r2SCAN ΔSCF on r2SCAN+rVV10 geometries predicts that a surface Zr atom (bonded to 6 O, and to Cl of the adsorbate; 1.3 Å below the adsorbate-free surface's top heavy atom) beside the adsorbed product of the step MoO2Cl2 → MoO2Cl* + Cl* on bare m-ZrO2(-111) surface (θ = 0.75 nm⁻²) (remark: its lab check passed, but had no case like this; its calibration, in a metal, may not carry over; the product may have lower forms; less sure for a transition metal in a compound) has a Zr 3d5/2 binding energy (referenced to the vacuum level of the adsorbate-free surface, calibrated to one measured line) of 186.78 eV.